DFT results

| formula | space group | system | method | volume [Å³ per atom] |
|---|---|---|---|---|
| rhombohedral C6 Ge1 Si7 | R3m | - | GFN1-xTB (tight binding) | 13.1 |
| ZrAlMo4N6 | P-3m1 | - | DFT-PBEsol | 9.9 |
| Cr2AlNbSe6 | R3 | - | DFT-PBEsol | 19.6 |
| hexagonal Ge3 N8 Si3 | P-6 | +3% uniaxial strain along [0001] | DFT-PBEsol | 11.6 |
| TaNb | Cmmm | - | MACE-MPA-0 (machine-learned potential) | 18.3 |
| trigonal CsTlTiF6 (cesium thallium titanium fluoride) | P3m1 | -2% uniaxial strain along [11-20] | DFT-PBEsol | 17.8 |
| monoclinic lanthanum lutetium oxide | P21/m | +1.2% biaxial strain in the (100) plane | PET-OMat-S+D3(BJ) (machine-learned potential) | 14.4 |
| orthorhombic lithium nitridoferrate(III) | Ibam | - | MACE-MPA-0 (machine-learned potential) | 9.3 |